First-principles data

formula & case & theory & minimum Ru-Ru bond length between adsorbate and surface [Å] & shortest adsorbate-to-substrate N–Ru bond distance [Å] & shortest adsorbate-to-substrate C–Ru bond distance [Å] & shortest adsorbate-to-substrate O–Ru bond distance [Å] & longest Ru-N bond length in the adsorbate [Å] & longest C-N bond length in the adsorbate [Å] \\
\hline
Ru(Me-amd)2(CO)2 adsorbed on Ru(10-15) precovered with 1.8 Me-amd per nm² & 1.69 nm² cell, Me-amd: N,N'-dimethylacetamidinate & rev-vdW-DF2 & 2.69 & 2.06 & 2.04 & 2.11 & 2.39 & 1.46 \\